{"formula": "CrTaTe4", "sg": "P2/m, No. 10", "case": "+2% axial strain along [010] at fixed cross-section", "xc": "DFT-LDA", "net moment [μB per atom]": 0.43}
{"formula": "BaSrTiRuO6", "sg": "P4mm, No. 99", "case": "(110) plane strained biaxially by -2.25%, remaining dimensions unchanged", "xc": "vdW-DF2", "remark": "doubtful", "net moment [μB per atom]": 0.04}
{"formula": "FePS4", "case": "2D form, in the NiPS4 lattice", "xc": "DFT (PBE)", "net moment [μB per atom]": 0.17}
{"formula": "rhombohedral BiFeO3", "sg": "R3c", "case": "+2% uniaxial strain along [0001]", "measured": "BiFeO3 (perovskite): saturation moment per atom 0.01 μB (in a saturating field, 5 K, weak ferromagnetism of canted antiferromagnet, epitaxial film, SQUID magnetometry)", "xc": "DFT-LDA", "remark": "not the ground state", "net moment [μB per atom]": 0.84}
{"formula": "MnGeO3", "sg": "R3c, No. 161", "case": "under 2.5 GPa", "xc": "PBEsol+U", "remark": "not the ground state", "net moment [μB per atom]": 1.00}
{"formula": "Mn2CoNi", "sg": "Pmmm, No. 47", "case": "ε_biax = -1% in the (001) plane", "xc": "DFT (PBEsol)", "net moment [μB per atom]": 0.00}
{"formula": "Fe2Co4ZnSi", "sg": "R-3m, No. 166", "xc": "DFT (PBE)", "net moment [μB per atom]": 1.25}
{"formula": "Fe7PtPd6", "sg": "P4/mmm, No. 123", "case": "(001) plane strained biaxially by +1.5%, remaining dimensions unchanged", "xc": "DFT (PBEsol)", "net moment [μB per atom]": 1.65}
{"formula": "TiVO4", "case": "sheet, -0.8% biaxial strain in its plane", "xc": "DFT (PBE)", "net moment [μB per atom]": 0.17}
{"formula": "CoGeO3", "sg": "C2/c", "case": "spins ferromagnetic", "xc": "PBEsol+U", "net moment [μB per atom]": 0.60}
{"formula": "Li3Fe3PdO8", "sg": "R-3m, No. 166", "case": "ε_biax = -1.6% in the (0001) plane", "xc": "DFT-LDA", "net moment [μB per atom]": 0.84}
{"formula": "MoReSe4", "sg": "P-6m2, No. 187", "xc": "rev-vdW-DF2", "net moment [μB per atom]": 0.06}